Calculated properties

| crystal | system | method | remark | core-level O 1s binding energy (from the vacuum level of the adsorbate-free surface, calibrated to one measured line) [eV] | core-level O 1s binding-energy shift (relative to the substrate's own line) [eV] |
|---|---|---|---|---|---|
| OH-terminated α-cristobalite SiO₂(101) bearing 4.9 single Si–OH groups per square nanometer | O atom (in C6H21HfN3O4Ta; bonded to Ta and Hf) of the adsorbed product of the step Ta-O-H* + Hf(NMe2)4 → Ta-O-Hf(NMe2)3* + HNMe2 (earlier: TaCl5 binds at O-H and loses Cl as HCl, then H2O replaces the grafted group's Cl with OH, releasing HCl (four times)), adsorption density 0.61 nm⁻² | HSE06 ΔSCF on r²SCAN+rVV10 geometries | its lab check passed, but had no case like this; the product may have lower forms | 536.35 | -1.60 |